Relaxed structures from a DFT study of the Mo vacancy on Si-terminated C11b MoSi2(101)

They can include metastable forms and reference structures, such as a clean host or a free molecule. Learned potentials proposed many of the starting structures, and made any amorphous part.

A slab (Mo23Si56), relaxed in r2SCAN with the first 32 atoms held:
79
Lattice="6.4036 -8.4484 0 6.4036 8.4484 0 0 0 24" pbc="T T F"
Si 3.202 -2.382 6.5
Si 6.404 -2.382 6.5
Si 9.605 -2.382 6.5
Si 1.601 1.842 6.5
Si 4.803 1.842 6.5
Si 8.004 1.842 6.5
Si 11.206 1.842 6.5
Si 6.404 6.066 6.5
Si 4.803 -4.223 7.476
Si 8.004 -4.223 7.476
Si 0 0.001 7.476
Si 3.202 0.001 7.476
Si 6.404 0.001 7.476
Si 9.605 0.001 7.476
Si 4.803 4.225 7.476
Si 8.004 4.225 7.476
Mo 6.404 -6.022 8.47
Mo 1.601 -1.797 8.47
Mo 4.803 -1.797 8.47
Mo 8.004 -1.797 8.47
Mo 11.206 -1.797 8.47
Mo 3.202 2.427 8.47
Mo 6.404 2.427 8.47
Mo 9.605 2.427 8.47
Si 3.202 -3.596 9.463
Si 6.404 -3.596 9.463
Si 9.605 -3.596 9.463
Si 1.601 0.628 9.463
Si 4.803 0.628 9.463
Si 8.004 0.628 9.463
Si 11.206 0.629 9.463
Si 6.404 4.853 9.463
Si 4.8 -5.41 10.428
Si 8.008 -5.417 10.429
Si 3.214 -1.203 10.433
Si 6.399 -1.195 10.436
Si 9.589 -1.197 10.403
Si 4.809 3.024 10.43
Si 7.996 3.028 10.432
Si 6.412 7.257 10.435
Mo 4.8 -3.009 11.425
Mo 8.007 -3.005 11.415
Mo 3.197 1.229 11.409
Mo 6.399 1.224 11.415
Mo 9.61 1.228 11.402
Mo 4.825 5.463 11.437
Mo 7.982 5.473 11.45
Mo 6.404 -7.238 11.483
Si 11.13 -0.568 12.348
Si 1.682 -0.575 12.411
Si 7.998 -0.57 12.442
Si 3.227 3.646 12.435
Si 6.426 3.621 12.44
Si 9.578 3.668 12.433
Si 6.412 -4.793 12.453
Si 4.803 -0.599 12.45
Si 9.618 -2.386 13.284
Si 11.113 1.898 13.348
Si 6.4 -2.425 13.423
Si 4.786 1.803 13.429
Si 8.021 1.802 13.449
Si 1.676 1.864 13.381
Si 3.144 -2.412 13.512
Si 6.413 5.971 13.495
Si 6.29 -8.279 14.181
Mo 4.81 -4.215 14.35
Mo 6.405 0.015 14.321
Mo 9.645 0.016 14.314
Mo 3.232 0.058 14.314
Mo 8.008 4.16 14.341
Mo 8.035 -4.185 14.356
Mo 4.788 4.223 14.357
Si 4.806 -1.751 15.253
Si 7.844 -1.696 15.343
Si 3.217 2.411 15.313
Si 6.37 2.429 15.272
Si 9.605 2.428 15.271
Si 6.45 -5.764 15.352
Si 10.143 -2.278 15.567

A slab (Mo23Si56), relaxed in r2SCAN with the first 32 atoms held:
79
Lattice="6.4036 -8.4484 0 6.4036 8.4484 0 0 0 24" pbc="T T F"
Si 3.202 -2.382 6.5
Si 6.404 -2.382 6.5
Si 9.605 -2.382 6.5
Si 1.601 1.842 6.5
Si 4.803 1.842 6.5
Si 8.004 1.842 6.5
Si 11.206 1.842 6.5
Si 6.404 6.066 6.5
Si 4.803 -4.223 7.476
Si 8.004 -4.223 7.476
Si 0 0.001 7.476
Si 3.202 0.001 7.476
Si 6.404 0.001 7.476
Si 9.605 0.001 7.476
Si 4.803 4.225 7.476
Si 8.004 4.225 7.476
Mo 6.404 -6.022 8.47
Mo 1.601 -1.797 8.47
Mo 4.803 -1.797 8.47
Mo 8.004 -1.797 8.47
Mo 11.206 -1.797 8.47
Mo 3.202 2.427 8.47
Mo 6.404 2.427 8.47
Mo 9.605 2.427 8.47
Si 3.202 -3.596 9.463
Si 6.404 -3.596 9.463
Si 9.605 -3.596 9.463
Si 1.601 0.628 9.463
Si 4.803 0.628 9.463
Si 8.004 0.628 9.463
Si 11.206 0.629 9.463
Si 6.404 4.853 9.463
Si 4.806 -5.425 10.432
Si 8.005 -5.422 10.44
Si 3.198 -1.197 10.437
Si 6.407 -1.184 10.438
Si 9.599 -1.193 10.449
Si 4.793 3.04 10.436
Si 8.014 3.042 10.426
Si 6.401 7.254 10.431
Mo 6.403 -7.229 11.41
Mo 4.815 -2.996 11.422
Mo 3.208 1.223 11.41
Mo 6.404 1.241 11.398
Mo 9.602 1.224 11.418
Mo 8.007 5.448 11.405
Mo 4.785 5.451 11.426
Mo 7.981 -2.975 11.456
Si 6.407 -4.832 12.432
Si 1.599 -0.591 12.426
Si 4.815 -0.556 12.397
Si 11.202 -0.589 12.433
Si 8.027 -0.539 12.439
Si 9.621 3.646 12.428
Si 6.404 3.658 12.426
Si 3.21 3.643 12.453
Si 6.395 -2.481 13.421
Si 3.245 -2.388 13.443
Si 1.605 1.83 13.419
Si 4.839 1.809 13.395
Si 7.946 1.843 13.373
Si 11.194 1.817 13.434
Si 6.393 6.032 13.403
Si 9.553 -2.398 13.506
Mo 6.394 -8.414 14.325
Mo 8.006 -4.266 14.318
Mo 4.816 -4.235 14.314
Mo 3.18 0.057 14.295
Mo 8.031 4.294 14.308
Mo 9.595 0.093 14.355
Mo 4.837 4.221 14.36
Si 5.418 -0.833 14.836
Si 1.556 -1.736 15.203
Si 11.24 -1.746 15.229
Si 3.234 2.427 15.24
Si 9.604 2.512 15.208
Si 6.405 -5.987 15.267
Si 7.356 0.45 15.396
Si 6.529 2.692 15.43

A slab (Mo23Si56), relaxed in r2SCAN with the first 32 atoms held:
79
Lattice="6.4036 -8.4484 0 6.4036 8.4484 0 0 0 24" pbc="T T F"
Si 3.202 -2.382 6.5
Si 6.404 -2.382 6.5
Si 9.605 -2.382 6.5
Si 1.601 1.842 6.5
Si 4.803 1.842 6.5
Si 8.004 1.842 6.5
Si 11.206 1.842 6.5
Si 6.404 6.066 6.5
Si 4.803 -4.223 7.476
Si 8.004 -4.223 7.476
Si 0 0.001 7.476
Si 3.202 0.001 7.476
Si 6.404 0.001 7.476
Si 9.605 0.001 7.476
Si 4.803 4.225 7.476
Si 8.004 4.225 7.476
Mo 6.404 -6.022 8.47
Mo 1.601 -1.797 8.47
Mo 4.803 -1.797 8.47
Mo 8.004 -1.797 8.47
Mo 11.206 -1.797 8.47
Mo 3.202 2.427 8.47
Mo 6.404 2.427 8.47
Mo 9.605 2.427 8.47
Si 3.202 -3.596 9.463
Si 6.404 -3.596 9.463
Si 9.605 -3.596 9.463
Si 1.601 0.628 9.463
Si 4.803 0.628 9.463
Si 8.004 0.628 9.463
Si 11.206 0.629 9.463
Si 6.404 4.853 9.463
Si 4.802 -5.412 10.437
Si 8.005 -5.413 10.437
Si 3.171 -1.183 10.447
Si 6.404 -1.187 10.426
Si 9.636 -1.183 10.448
Si 4.79 3.024 10.441
Si 8.017 3.024 10.441
Si 6.404 7.265 10.451
Mo 6.403 -7.203 11.402
Mo 4.804 -2.997 11.414
Mo 8.003 -2.997 11.414
Mo 3.194 1.231 11.409
Mo 6.404 1.227 11.418
Mo 9.613 1.232 11.409
Mo 4.819 5.439 11.43
Mo 7.988 5.439 11.43
Si 4.79 -0.558 12.418
Si 8.017 -0.559 12.418
Si 6.404 3.639 12.435
Si 6.404 -4.795 12.454
Si 3.172 3.62 12.452
Si 9.635 3.62 12.452
Si 1.487 -0.555 12.562
Si 11.321 -0.555 12.564
Si 3.178 -2.362 13.262
Si 9.629 -2.362 13.262
Si 6.404 -2.405 13.374
Si 4.771 1.82 13.417
Si 8.036 1.82 13.416
Si 1.503 1.746 13.474
Si 11.303 1.747 13.472
Si 6.404 6.025 13.469
Mo 3.224 0.031 14.335
Mo 6.403 0.041 14.305
Mo 9.584 0.031 14.335
Mo 4.767 4.23 14.342
Mo 8.04 4.23 14.342
Mo 4.783 -4.138 14.372
Mo 8.024 -4.138 14.372
Si 3.18 2.436 15.229
Si 9.626 2.435 15.229
Si 6.404 2.48 15.207
Si 6.404 -5.809 15.252
Si 4.986 -1.704 15.321
Si 7.821 -1.704 15.32
Si 2.687 -2.276 15.561
Si 10.121 -2.275 15.561

A slab (Mo23Si56), relaxed in r2SCAN with the first 32 atoms held:
79
Lattice="6.4036 -8.4484 0 6.4036 8.4484 0 0 0 24" pbc="T T F"
Si 3.202 -2.382 6.5
Si 6.404 -2.382 6.5
Si 9.605 -2.382 6.5
Si 1.601 1.842 6.5
Si 4.803 1.842 6.5
Si 8.004 1.842 6.5
Si 11.206 1.842 6.5
Si 6.404 6.066 6.5
Si 4.803 -4.223 7.476
Si 8.004 -4.223 7.476
Si 0 0.001 7.476
Si 3.202 0.001 7.476
Si 6.404 0.001 7.476
Si 9.605 0.001 7.476
Si 4.803 4.225 7.476
Si 8.004 4.225 7.476
Mo 6.404 -6.022 8.47
Mo 1.601 -1.797 8.47
Mo 4.803 -1.797 8.47
Mo 8.004 -1.797 8.47
Mo 11.206 -1.797 8.47
Mo 3.202 2.427 8.47
Mo 6.404 2.427 8.47
Mo 9.605 2.427 8.47
Si 3.202 -3.596 9.463
Si 6.404 -3.596 9.463
Si 9.605 -3.596 9.463
Si 1.601 0.628 9.463
Si 4.803 0.628 9.463
Si 8.004 0.628 9.463
Si 11.206 0.629 9.463
Si 6.404 4.853 9.463
Si 4.8 -5.415 10.447
Si 8.008 -5.415 10.447
Si 3.202 -1.19 10.441
Si 6.404 -1.192 10.431
Si 9.605 -1.191 10.441
Si 4.796 3.024 10.432
Si 8.011 3.025 10.432
Si 6.404 7.265 10.434
Mo 6.404 -7.223 11.426
Mo 4.802 -2.998 11.412
Mo 8.005 -2.998 11.412
Mo 3.201 1.227 11.409
Mo 6.404 1.225 11.414
Mo 9.607 1.227 11.409
Mo 4.807 5.451 11.417
Mo 8 5.451 11.417
Si 6.404 -4.788 12.447
Si 4.791 -0.577 12.431
Si 8.016 -0.577 12.431
Si 1.616 -0.543 12.428
Si 11.191 -0.543 12.428
Si 6.404 3.617 12.418
Si 3.174 3.635 12.451
Si 9.633 3.634 12.451
Si 6.404 5.962 13.318
Si 6.404 -2.388 13.401
Si 4.8 1.836 13.41
Si 8.007 1.836 13.41
Si 3.168 -2.39 13.472
Si 9.639 -2.39 13.471
Si 1.435 1.732 13.53
Si 11.371 1.733 13.529
Mo 4.8 -4.137 14.344
Mo 8.007 -4.137 14.344
Mo 3.213 0.076 14.311
Mo 6.403 0.057 14.319
Mo 9.594 0.076 14.311
Mo 4.833 4.283 14.3
Mo 7.974 4.282 14.3
Si 11.559 -1.388 15.05
Si 1.248 -1.387 15.05
Si 4.811 -1.713 15.213
Si 7.996 -1.713 15.213
Si 3.179 2.495 15.164
Si 6.403 2.504 15.221
Si 9.629 2.495 15.165
Si 6.404 -5.751 15.309

A slab (Mo23Si56), relaxed in r2SCAN with the first 32 atoms held:
79
Lattice="6.4036 -8.4484 0 6.4036 8.4484 0 0 0 24" pbc="T T F"
Si 3.202 -2.382 6.5
Si 6.404 -2.382 6.5
Si 9.605 -2.382 6.5
Si 1.601 1.842 6.5
Si 4.803 1.842 6.5
Si 8.004 1.842 6.5
Si 11.206 1.842 6.5
Si 6.404 6.066 6.5
Si 4.803 -4.223 7.476
Si 8.004 -4.223 7.476
Si 0 0.001 7.476
Si 3.202 0.001 7.476
Si 6.404 0.001 7.476
Si 9.605 0.001 7.476
Si 4.803 4.225 7.476
Si 8.004 4.225 7.476
Mo 6.404 -6.022 8.47
Mo 1.601 -1.797 8.47
Mo 4.803 -1.797 8.47
Mo 8.004 -1.797 8.47
Mo 11.206 -1.797 8.47
Mo 3.202 2.427 8.47
Mo 6.404 2.427 8.47
Mo 9.605 2.427 8.47
Si 3.202 -3.596 9.463
Si 6.404 -3.596 9.463
Si 9.605 -3.596 9.463
Si 1.601 0.628 9.463
Si 4.803 0.628 9.463
Si 8.004 0.628 9.463
Si 11.206 0.629 9.463
Si 6.404 4.853 9.463
Si 4.803 -5.42 10.442
Si 8.007 -5.415 10.449
Si 3.197 -1.203 10.43
Si 6.405 -1.203 10.429
Si 9.606 -1.18 10.43
Si 4.803 3.042 10.425
Si 6.407 7.263 10.442
Si 8.004 3.034 10.451
Mo 6.408 -7.22 11.43
Mo 4.805 -3.003 11.415
Mo 8.002 -2.998 11.427
Mo 3.198 1.235 11.411
Mo 6.397 1.237 11.406
Mo 9.603 1.224 11.429
Mo 4.809 5.447 11.427
Mo 8.002 5.454 11.42
Si 1.604 -0.568 12.439
Si 4.802 -0.606 12.405
Si 7.996 -0.554 12.439
Si 6.413 -4.809 12.467
Si 11.224 -0.572 12.497
Si 9.595 3.64 12.463
Si 3.224 3.682 12.473
Si 6.378 3.689 12.48
Si 9.609 -2.35 13.245
Si 4.785 1.748 13.291
Si 3.197 -2.413 13.41
Si 6.403 -2.413 13.389
Si 11.198 1.801 13.447
Si 6.418 6.079 13.376
Si 1.622 1.831 13.488
Si 7.996 1.82 13.462
Mo 6.454 -8.362 14.335
Mo 4.804 -4.189 14.342
Mo 3.234 0.04 14.306
Mo 6.352 0.078 14.277
Mo 7.977 4.274 14.346
Mo 8.083 -4.123 14.401
Mo 9.561 -0.009 14.358
Si 3.54 2.655 15.13
Si 6.092 2.683 15.096
Si 6.395 -5.945 15.244
Si 1.677 -1.745 15.223
Si 9.611 2.476 15.248
Si 4.799 -1.731 15.267
Si 7.556 -1.658 15.426
Si 9.753 -2.327 15.584

A slab (Mo23Si56), relaxed in r2SCAN with the first 32 atoms held:
79
Lattice="6.4036 -8.4484 0 6.4036 8.4484 0 0 0 24" pbc="T T F"
Si 3.202 -2.382 6.5
Si 6.404 -2.382 6.5
Si 9.605 -2.382 6.5
Si 1.601 1.842 6.5
Si 4.803 1.842 6.5
Si 8.004 1.842 6.5
Si 11.206 1.842 6.5
Si 6.404 6.066 6.5
Si 4.803 -4.223 7.476
Si 8.004 -4.223 7.476
Si 0 0.001 7.476
Si 3.202 0.001 7.476
Si 6.404 0.001 7.476
Si 9.605 0.001 7.476
Si 4.803 4.225 7.476
Si 8.004 4.225 7.476
Mo 6.404 -6.022 8.47
Mo 1.601 -1.797 8.47
Mo 4.803 -1.797 8.47
Mo 8.004 -1.797 8.47
Mo 11.206 -1.797 8.47
Mo 3.202 2.427 8.47
Mo 6.404 2.427 8.47
Mo 9.605 2.427 8.47
Si 3.202 -3.596 9.463
Si 6.404 -3.596 9.463
Si 9.605 -3.596 9.463
Si 1.601 0.628 9.463
Si 4.803 0.628 9.463
Si 8.004 0.628 9.463
Si 11.206 0.629 9.463
Si 6.404 4.853 9.463
Si 4.796 -5.426 10.436
Si 8.012 -5.426 10.432
Si 3.201 -1.19 10.44
Si 6.4 -1.187 10.431
Si 9.607 -1.178 10.428
Si 4.795 3.029 10.447
Si 8.009 3.034 10.447
Si 6.403 7.26 10.439
Mo 6.406 -7.217 11.423
Mo 4.808 -2.998 11.418
Mo 7.999 -3 11.422
Mo 3.196 1.229 11.407
Mo 6.4 1.228 11.435
Mo 9.604 1.229 11.409
Mo 4.809 5.452 11.407
Mo 7.999 5.45 11.422
Si 6.397 -4.83 12.436
Si 1.617 -0.577 12.438
Si 4.795 -0.548 12.433
Si 7.987 -0.531 12.43
Si 6.402 3.668 12.445
Si 11.219 -0.552 12.473
Si 3.239 3.618 12.473
Si 9.574 3.624 12.462
Si 9.629 -2.338 13.207
Si 6.393 -2.495 13.323
Si 3.222 -2.408 13.433
Si 1.596 1.833 13.41
Si 11.191 1.806 13.429
Si 6.392 6.081 13.43
Si 7.852 1.743 13.539
Si 5.025 1.716 13.575
Mo 4.82 -4.169 14.317
Mo 9.534 0.037 14.319
Mo 0.053 0.069 14.316
Mo 3.214 0.066 14.311
Mo 8.016 -4.127 14.353
Mo 4.778 4.305 14.367
Mo 8.001 4.292 14.359
Si 5.06 -1.496 15.109
Si 7.505 -1.364 15.123
Si 6.4 -5.948 15.226
Si 1.663 -1.732 15.192
Si 3.248 2.442 15.154
Si 9.6 2.484 15.183
Si 6.393 2.69 15.335
Si 9.687 -2.308 15.518

A slab (Mo23Si56), relaxed in r2SCAN with the first 32 atoms held:
79
Lattice="6.4036 -8.4484 0 6.4036 8.4484 0 0 0 24" pbc="T T F"
Si 3.202 -2.382 6.5
Si 6.404 -2.382 6.5
Si 9.605 -2.382 6.5
Si 1.601 1.842 6.5
Si 4.803 1.842 6.5
Si 8.004 1.842 6.5
Si 11.206 1.842 6.5
Si 6.404 6.066 6.5
Si 4.803 -4.223 7.476
Si 8.004 -4.223 7.476
Si 0 0.001 7.476
Si 3.202 0.001 7.476
Si 6.404 0.001 7.476
Si 9.605 0.001 7.476
Si 4.803 4.225 7.476
Si 8.004 4.225 7.476
Mo 6.404 -6.022 8.47
Mo 1.601 -1.797 8.47
Mo 4.803 -1.797 8.47
Mo 8.004 -1.797 8.47
Mo 11.206 -1.797 8.47
Mo 3.202 2.427 8.47
Mo 6.404 2.427 8.47
Mo 9.605 2.427 8.47
Si 3.202 -3.596 9.463
Si 6.404 -3.596 9.463
Si 9.605 -3.596 9.463
Si 1.601 0.628 9.463
Si 4.803 0.628 9.463
Si 8.004 0.628 9.463
Si 11.206 0.629 9.463
Si 6.404 4.853 9.463
Si 4.794 -5.42 10.432
Si 8.002 -5.41 10.428
Si 3.211 -1.192 10.435
Si 6.416 -1.203 10.433
Si 9.601 -1.195 10.436
Si 4.807 3.031 10.429
Si 8.01 3.024 10.431
Si 6.387 7.252 10.404
Mo 6.409 -7.221 11.402
Mo 4.78 -2.975 11.45
Mo 8.002 -3.009 11.425
Mo 6.399 1.229 11.409
Mo 9.601 1.224 11.415
Mo 4.805 5.444 11.415
Mo 8.027 5.463 11.437
Mo 3.202 1.21 11.483
Si 1.525 -0.569 12.348
Si 6.376 -4.781 12.433
Si 4.883 -0.575 12.412
Si 11.2 -0.57 12.442
Si 6.429 3.647 12.435
Si 9.629 3.621 12.44
Si 8.005 -0.599 12.451
Si 3.211 3.655 12.454
Si 1.507 1.898 13.348
Si 6.417 6.062 13.284
Si 9.601 -2.425 13.424
Si 7.988 1.803 13.429
Si 11.223 1.802 13.45
Si 4.879 1.864 13.381
Si 3.211 -2.478 13.494
Si 6.346 -2.412 13.512
Si 3.088 0.17 14.181
Mo 4.807 -4.289 14.342
Mo 0.04 0.015 14.315
Mo 9.607 0.015 14.321
Mo 6.434 0.058 14.314
Mo 8.012 -4.215 14.35
Mo 7.99 4.223 14.358
Mo 4.834 4.263 14.357
Si 6.404 -6.021 15.271
Si 8.007 -1.751 15.252
Si 11.046 -1.696 15.343
Si 6.419 2.412 15.313
Si 9.572 2.429 15.272
Si 3.249 2.684 15.352
Si 6.942 6.17 15.567

A slab (Mo23Si56), relaxed in r2SCAN with the first 32 atoms held:
79
Lattice="6.4036 -8.4484 0 6.4036 8.4484 0 0 0 24" pbc="T T F"
Si 3.202 -2.382 6.5
Si 6.404 -2.382 6.5
Si 9.605 -2.382 6.5
Si 1.601 1.842 6.5
Si 4.803 1.842 6.5
Si 8.004 1.842 6.5
Si 11.206 1.842 6.5
Si 6.404 6.066 6.5
Si 4.803 -4.223 7.476
Si 8.004 -4.223 7.476
Si 0 0.001 7.476
Si 3.202 0.001 7.476
Si 6.404 0.001 7.476
Si 9.605 0.001 7.476
Si 4.803 4.225 7.476
Si 8.004 4.225 7.476
Mo 6.404 -6.022 8.47
Mo 1.601 -1.797 8.47
Mo 4.803 -1.797 8.47
Mo 8.004 -1.797 8.47
Mo 11.206 -1.797 8.47
Mo 3.202 2.427 8.47
Mo 6.404 2.427 8.47
Mo 9.605 2.427 8.47
Si 3.202 -3.596 9.463
Si 6.404 -3.596 9.463
Si 9.605 -3.596 9.463
Si 1.601 0.628 9.463
Si 4.803 0.628 9.463
Si 8.004 0.628 9.463
Si 11.206 0.629 9.463
Si 6.404 4.853 9.463
Si 4.808 -5.415 10.438
Si 3.187 -1.212 10.431
Si 6.413 -1.206 10.435
Si 9.614 -1.19 10.425
Si 4.793 3.043 10.425
Si 7.999 3.042 10.449
Si 6.394 7.261 10.432
Si 8.021 -5.421 10.463
Mo 6.397 -7.217 11.413
Mo 4.822 -2.978 11.442
Mo 7.995 -2.989 11.445
Mo 3.21 1.242 11.439
Mo 6.407 1.225 11.41
Mo 9.606 1.235 11.405
Mo 7.993 5.445 11.408
Mo 4.798 5.455 11.429
Si 4.752 -0.573 12.347
Si 1.56 -0.586 12.396
Si 8.019 -0.555 12.357
Si 9.624 3.665 12.448
Si 6.411 -4.804 12.471
Si 11.201 -0.577 12.502
Si 6.288 3.674 12.531
Si 3.343 3.634 12.576
Si 9.608 -2.391 13.302
Si 8.035 1.869 13.317
Si 3.195 -2.396 13.435
Si 4.933 1.717 13.388
Si 1.584 1.816 13.427
Si 11.194 1.811 13.434
Si 6.404 6.067 13.371
Si 6.464 -2.423 13.474
Mo 6.439 -8.382 14.321
Mo 3.176 0.014 14.276
Mo 9.495 0.05 14.303
Mo 7.975 4.261 14.323
Mo 4.809 -4.157 14.361
Mo 8.072 -4.212 14.382
Si 6.997 -0.289 14.706
Si 1.559 -1.77 15.211
Si 9.595 2.474 15.238
Si 6.373 -5.991 15.259
Si 6.302 2.881 15.347
Si 4.705 -1.715 15.423
Si 3.132 2.512 15.434
Si 8.839 -2.079 15.492
Mo 5.012 0.886 15.738

A slab (Mo23Si56), relaxed in r2SCAN with the first 32 atoms held:
79
Lattice="6.4036 -8.4484 0 6.4036 8.4484 0 0 0 24" pbc="T T F"
Si 3.202 -2.382 6.5
Si 6.404 -2.382 6.5
Si 9.605 -2.382 6.5
Si 1.601 1.842 6.5
Si 4.803 1.842 6.5
Si 8.004 1.842 6.5
Si 11.206 1.842 6.5
Si 6.404 6.066 6.5
Si 4.803 -4.223 7.476
Si 8.004 -4.223 7.476
Si 0 0.001 7.476
Si 3.202 0.001 7.476
Si 6.404 0.001 7.476
Si 9.605 0.001 7.476
Si 4.803 4.225 7.476
Si 8.004 4.225 7.476
Mo 6.404 -6.022 8.47
Mo 1.601 -1.797 8.47
Mo 4.803 -1.797 8.47
Mo 8.004 -1.797 8.47
Mo 11.206 -1.797 8.47
Mo 3.202 2.427 8.47
Mo 6.404 2.427 8.47
Mo 9.605 2.427 8.47
Si 3.202 -3.596 9.463
Si 6.404 -3.596 9.463
Si 9.605 -3.596 9.463
Si 1.601 0.628 9.463
Si 4.803 0.628 9.463
Si 8.004 0.628 9.463
Si 11.206 0.629 9.463
Si 6.404 4.853 9.463
Si 4.799 -5.418 10.429
Si 8.007 -5.41 10.428
Si 3.219 -1.197 10.403
Si 6.408 -1.195 10.436
Si 9.594 -1.203 10.433
Si 4.811 3.028 10.432
Si 7.999 3.024 10.431
Si 6.395 7.257 10.436
Mo 4.801 -3.005 11.415
Mo 8.007 -3.009 11.425
Mo 3.197 1.228 11.402
Mo 6.408 1.223 11.414
Mo 9.61 1.229 11.409
Mo 4.825 5.473 11.45
Mo 7.983 5.463 11.437
Mo 6.403 -7.238 11.483
Si 1.678 -0.569 12.346
Si 4.809 -0.57 12.442
Si 11.126 -0.575 12.413
Si 6.381 3.621 12.44
Si 9.58 3.646 12.435
Si 3.229 3.668 12.433
Si 6.394 -4.793 12.454
Si 8.004 -0.599 12.45
Si 3.189 -2.386 13.284
Si 1.695 1.899 13.347
Si 6.407 -2.425 13.424
Si 4.786 1.802 13.449
Si 8.021 1.803 13.429
Si 11.13 1.863 13.382
Si 9.663 -2.412 13.512
Si 6.394 5.97 13.494
Si 6.52 -8.279 14.181
Mo 7.997 -4.215 14.35
Mo 3.161 0.015 14.314
Mo 6.402 0.015 14.321
Mo 9.574 0.058 14.314
Mo 4.798 4.16 14.341
Mo 4.771 -4.185 14.357
Mo 8.018 4.223 14.357
Si 8.002 -1.751 15.253
Si 4.962 -1.695 15.343
Si 3.201 2.427 15.271
Si 6.437 2.429 15.272
Si 9.59 2.412 15.313
Si 6.356 -5.765 15.351
Si 2.662 -2.278 15.567

A slab (Mo23Si56), relaxed in r2SCAN with the first 32 atoms held:
79
Lattice="6.4036 -8.4484 0 6.4036 8.4484 0 0 0 24" pbc="T T F"
Si 3.202 -2.382 6.5
Si 6.404 -2.382 6.5
Si 9.605 -2.382 6.5
Si 1.601 1.842 6.5
Si 4.803 1.842 6.5
Si 8.004 1.842 6.5
Si 11.206 1.842 6.5
Si 6.404 6.066 6.5
Si 4.803 -4.223 7.476
Si 8.004 -4.223 7.476
Si 0 0.001 7.476
Si 3.202 0.001 7.476
Si 6.404 0.001 7.476
Si 9.605 0.001 7.476
Si 4.803 4.225 7.476
Si 8.004 4.225 7.476
Mo 6.404 -6.022 8.47
Mo 1.601 -1.797 8.47
Mo 4.803 -1.797 8.47
Mo 8.004 -1.797 8.47
Mo 11.206 -1.797 8.47
Mo 3.202 2.427 8.47
Mo 6.404 2.427 8.47
Mo 9.605 2.427 8.47
Si 3.202 -3.596 9.463
Si 6.404 -3.596 9.463
Si 9.605 -3.596 9.463
Si 1.601 0.628 9.463
Si 4.803 0.628 9.463
Si 8.004 0.628 9.463
Si 11.206 0.629 9.463
Si 6.404 4.853 9.463
Si 4.795 -5.41 10.437
Si 8.008 -5.407 10.426
Si 6.398 -1.192 10.43
Si 9.639 -1.179 10.448
Si 4.798 3.022 10.436
Si 8.014 3.023 10.443
Si 6.397 7.265 10.446
Si 3.176 -1.195 10.462
Mo 6.407 -7.2 11.412
Mo 4.796 -2.998 11.421
Mo 8.009 -2.993 11.408
Mo 3.189 1.226 11.427
Mo 6.396 1.223 11.414
Mo 9.609 1.232 11.404
Mo 4.824 5.439 11.416
Mo 7.994 5.45 11.425
Si 6.398 -4.782 12.44
Si 4.791 -0.59 12.418
Si 8.004 -0.551 12.418
Si 3.218 3.646 12.424
Si 6.424 3.642 12.429
Si 9.609 3.636 12.448
Si 1.524 -0.58 12.52
Si 11.373 -0.545 12.613
Si 9.649 -2.322 13.233
Si 1.547 1.872 13.345
Si 6.395 -2.404 13.389
Si 4.771 1.812 13.423
Si 8.019 1.822 13.417
Si 11.214 1.803 13.398
Si 6.399 6.024 13.449
Si 3.144 -2.405 13.462
Mo 8.061 -4.106 14.325
Mo 6.386 0.038 14.311
Mo 9.581 0.038 14.326
Mo 3.193 0.07 14.342
Mo 4.773 4.234 14.347
Mo 8 4.185 14.325
Mo 4.826 -4.211 14.358
Si 4.801 -1.753 15.218
Si 9.609 2.447 15.232
Si 6.375 2.457 15.243
Si 7.801 -1.688 15.328
Si 3.204 2.498 15.257
Si 6.504 -5.628 15.473
Si 10.078 -2.284 15.537
Si 1.262 0.787 15.603

A slab (Mo23Si56), relaxed in r2SCAN with the first 32 atoms held:
79
Lattice="6.4036 -8.4484 0 6.4036 8.4484 0 0 0 24" pbc="T T F"
Si 3.202 -2.382 6.5
Si 6.404 -2.382 6.5
Si 9.605 -2.382 6.5
Si 1.601 1.842 6.5
Si 4.803 1.842 6.5
Si 8.004 1.842 6.5
Si 11.206 1.842 6.5
Si 6.404 6.066 6.5
Si 4.803 -4.223 7.476
Si 8.004 -4.223 7.476
Si 0 0.001 7.476
Si 3.202 0.001 7.476
Si 6.404 0.001 7.476
Si 9.605 0.001 7.476
Si 4.803 4.225 7.476
Si 8.004 4.225 7.476
Mo 6.404 -6.022 8.47
Mo 1.601 -1.797 8.47
Mo 4.803 -1.797 8.47
Mo 8.004 -1.797 8.47
Mo 11.206 -1.797 8.47
Mo 3.202 2.427 8.47
Mo 6.404 2.427 8.47
Mo 9.605 2.427 8.47
Si 3.202 -3.596 9.463
Si 6.404 -3.596 9.463
Si 9.605 -3.596 9.463
Si 1.601 0.628 9.463
Si 4.803 0.628 9.463
Si 8.004 0.628 9.463
Si 11.206 0.629 9.463
Si 6.404 4.853 9.463
Si 4.798 -5.419 10.436
Si 7.988 -5.421 10.403
Si 3.208 -1.2 10.431
Si 6.395 -1.196 10.432
Si 9.603 -1.186 10.428
Si 4.812 3.033 10.435
Si 8.016 3.021 10.433
Si 6.408 7.255 10.429
Mo 6.406 -7.229 11.415
Mo 4.798 -3.001 11.415
Mo 8.009 -2.996 11.401
Mo 3.224 1.238 11.437
Mo 6.381 1.249 11.45
Mo 9.602 1.216 11.425
Mo 8 5.453 11.409
Mo 4.803 5.434 11.483
Si 3.125 3.656 12.346
Si 6.398 -4.794 12.442
Si 1.626 -0.578 12.435
Si 4.825 -0.603 12.44
Si 7.977 -0.556 12.432
Si 6.484 3.65 12.412
Si 11.215 -0.569 12.453
Si 9.605 3.625 12.45
Si 9.511 -2.325 13.347
Si 1.615 1.838 13.284
Si 3.185 -2.421 13.429
Si 6.42 -2.421 13.449
Si 11.202 1.799 13.424
Si 6.479 6.088 13.382
Si 4.813 1.747 13.495
Si 7.947 1.812 13.513
Si 4.686 4.394 14.18
Mo 4.805 -4.209 14.321
Mo 8.045 -4.208 14.314
Mo 6.407 -0.064 14.341
Mo 9.613 0.01 14.35
Mo 8.037 4.282 14.314
Mo 0.03 0.038 14.357
Mo 3.188 0 14.357
Si 6.244 -5.92 15.343
Si 1.617 -1.812 15.312
Si 4.77 -1.795 15.272
Si 8.005 -1.797 15.271
Si 9.608 2.473 15.252
Si 11.252 -1.541 15.351
Si 2.141 1.947 15.567
